Simulation summary

At the BLYP level, MgIn2Se4 (No. 111) shows a mean atomic volume of 31.6 Å³/atom.